Calculated properties

Calculations on NbV2 [Fd-3m] with r2SCAN yield a density of states within about 0.2 eV of the Fermi level of 1.513 states/eV per atom, a Drude plasma energy (mean over directions) of 3.201 eV and a resistivity times mean free path, ρλ (mean over directions) of 9.347 10⁻¹⁶ Ω m².
With SCAN, we obtain for Cu2CaSiS4 [I-42m] (remark: doubtful: it includes the strain energy of another functional's geometry) a formation energy of -1.02 eV per atom.
With PBE0, we obtain for ordered Sc0.875Ga0.125N [P4/mmm] (same cell size and shape as Sc7InN8) a calculated smallest direct gap of 1.772 eV.
With HSE06, we obtain for Ca2Pb [Fm-3m] a calculated band gap of 1.02 eV. In experiments on Ca2Pb (PbCl2 type, Pnma), the band gap is 0.46 eV.
Calculations on LiCuAl2O4 [R-3m] (2/2 SL) with HSE06 yield a calculated band gap of 3.28 eV.
With LDA, we obtain for TaFePtPd [I-4m2] a net magnetic moment of 0.40 μB per atom.
Calculations on ordered Ba0.25Sr0.75CuSb [C2/m] with HSE06 yield an energy of mixing from BaCuSb and SrCuSb in the P63/mmc structure of 4.256 meV/atom.
Calculations on Ruddlesden–Popper Sr3Ti2O7 [I4/mmm] (+0.75% shear strain between [100] and [001]) with RS-DDH yield a calculated smallest direct gap of 4.091 eV.
With evGW@r²SCAN, we obtain for MgS [P63mc] a calculated band gap of 5.84 eV.
With HSE06, we obtain for Sn4PbTe5 [I4] a formation energy of -0.31 eV per atom.
With r2SCAN, we obtain for InSn [P4/mmm] (-2% [100] uniaxial strain) (remark: doubtful: the k-mesh, or the interpolation on it, may be too coarse) a lattice constant c of 5.294 Å, a density of 7.261 g/cm³, a mean distance to the nearest neighbour of 3.136 Å, a shortest distance from Sn to its first shell of neighbours of 3.136 Å, a longest distance from Sn to its first shell of neighbours of 3.472 Å and a mean transverse strain of 0.611 %.
With PBEsol, we obtain for K2OsO2Br2Cl2 [Fmmm] (remark: doubtful) a hole mass (harmonic mean over directions) of 1.863 m_e.